Calculated properties

## thermal ALD process for CoSi2 with Co(CO)3(NO) as the first precursor and SiH2Cl2 as the second reactant on Si-terminated CoSi2(111), doses: 10 Pa for 2 s then 100 Pa for 10 s, with 5 s purges
a mean-field microkinetic model on rev-vdW-DF2 (worse than guessing on published processes) results
remark: this model missed its lab check; the model has no sink for the precursor's carbon, so any that stays limits growth; saturation is unsure, as dense layers rebuild the surface; no growth of CoSi2, with solid SiO2 favoured; that may be false, as this functional puts deposition too far uphill; not yet steady
net GPC (Co, 300 °C): 0.039 atoms/nm²
net GPC (Si, 300 °C): 0.077 atoms/nm²
net GPC (Co, 400 °C): 0.035 atoms/nm²
net GPC (Si, 400 °C): 0.071 atoms/nm²

## amorphous InGaZnO4 of low density (5.53 g/cm³), O atom (bonded to 2 In and 2 Zn; 2.74 Å from the defect) at an O vacancy (charge 0; the missing O was bonded to 2 Ga and 3 Zn; nearest metals Zn at 1.7 Å, Ga at 1.7 Å, Ga at 2.3 Å, Zn at 2.4 Å and Zn at 2.5 Å)
DFT (r2SCAN) results
remark: not checked against measurements; a learned potential made the glass; with the core hole its sign may differ
initial-state O 1s binding energy relative to the average for oxygen in the defect-free film: 0.50 eV
initial-state O 1s core-level binding energy shift relative to the same atom in the defect-free structure: 0.32 eV

## bixbyite (Ia-3) In2O3 with a hydroxylated (111) face carrying bridging OH at an areal density of 3.4 nm⁻², C atom (in C9H24HfN3; bonded to 2 H, N and C; one of 3 alike) of the adsorbed product of the step O-H* + Hf(NEtMe)4 → O-Hf(NEtMe)3* + HNEtMe, coverage 0.56 per nm²
HSE06 ΔSCF on r2SCAN+rVV10 geometries results
remark: not checked against measurements; the product may have lower forms
C 1s CLS relative to C bonded to 2 H, one N and one C in an isolated Hf(NEtMe)4 molecule: -1.49 eV

## third intermediate in the aqueous cleavage of the Si-N bond of Si(NH2)2F-NHSiH3 (a cluster model of silicon nitride) by acid hydrolysis with H3O⁺, 4 further explicit waters, etchant at 1 mol/L, associative path; at this point: adduct
B3LYP-D4/C-PCM results
internuclear distance of the scissile Si–N bond to the leaving group: 1.967 angstrom
new Si–O bond length: 1.649 angstrom
entering group–reaction centre–leaving group bond angle: 87 degrees